Simulation summary

## β-Si3N4(0001) (NH2: 6.0 nm⁻², NH: 6.0 nm⁻²), band of the antisymmetric N-H stretch of weakly hydrogen-bonded NH2 bonded to Hf and Si (one mode per cell) at the reacting site after the step N-H* + HfBr4 → N-HfBr3* + HBr, simulation cell of 1.5 nm²
rev-vdW-DF2 results
remark: not checked against measurements; the product may have lower forms
integrated IR absorption intensity per cell, polarised along the surface normal: 22 km/mol

## hydrogen-terminated silicon (100)-(2×1) with one hydrogen atom at each end of every dimer, band of the rock of CH3 bonded to Si (mixed with the antisymmetric Si-C stretch of CH3 bonded to Si; the 2nd highest in wavenumber of 3 such; 2 modes per cell) at the reacting site after the step Si-H* + SiMe3(NMe2) → Si-SiMe3* + HNMe2, simulation cell of 1.2 nm²
PBEsol results
remark: not checked against measurements; the product may have lower forms
integrated IR absorption intensity per cell, polarised along the surface normal: 1.4 km/mol

## Q³ α-cristobalite SiO2(101) surface (4.9 SiOH nm⁻²), band of the bend of OH bonded to Hf (mixed with the torsion of OH bonded to Si; one mode per cell) at the reacting site before the step O-HfCl2(OH)* + H2O → O-HfCl(OH)2* + HCl (earlier: HfCl4 binds at O-H and loses Cl as HCl, then H2O replaces the grafted group's Cl with OH, releasing HCl), simulation cell of 1.6 nm²
rev-vdW-DF2 results
remark: not checked against measurements
integrated IR absorption intensity per cell, polarised along the surface normal: 19 km/mol

## m-HfO2(-111) surface without adsorbates, band of the rock of CH3 bonded to Si (mixed with the antisymmetric Si-C stretch of CH3 bonded to Si; the 3rd highest in wavenumber of 3 such; one mode per cell) at the reacting site after the step SiMe2(NMe2)2 → SiMe2(NMe2)* + NMe2*, simulation cell of 1.3 nm²
r2SCAN+rVV10 results
remark: not checked against measurements; the product may have lower forms
integrated IR absorption intensity per cell, polarised along the surface normal: 0.1 km/mol

## Ru(0001) with no preadsorbed species, band of the antisymmetric deformation of CH3 bonded to three Ru (2 modes per cell) at the reacting site after the step NMe2* → NMe* + CH3* (earlier: NMe2 is adsorbed alone), simulation cell of 1.0 nm²
rev-vdW-DF2 results
remark: not checked against measurements; the product may have lower forms
integrated IR absorption intensity per cell, polarised along the surface normal: 0.0 km/mol

## Mo(110) with no preadsorbed species, band of the rock of CH3 bonded to Al and Mo (the higher in wavenumber of 2 such; one mode per cell) at the reacting site after the step AlHMe2 → AlMe2* + H*, simulation cell of 1.1 nm²
rev-vdW-DF2 results
remark: not checked against measurements; the product may have lower forms
integrated IR absorption intensity per cell, polarised along the surface normal: 6.9 km/mol

## amorphous InGaZnO4 surface carrying 6.9 × 10¹⁴ OH/cm², band of the Al-O stretch of OH bonded to Al and In (one mode per cell) at the reacting site before the step O-H* + O-AlCl2* → (O)2AlCl* + HCl (earlier: AlCl3 monomer binds at O-H and loses Cl as HCl), simulation cell of 1.2 nm²
rev-vdW-DF2 results
remark: not checked against measurements; one small patch, and a learned potential made the glass; other bonds also changed, which the equation doesn't show
integrated IR absorption intensity per cell, polarised along the surface normal: 42 km/mol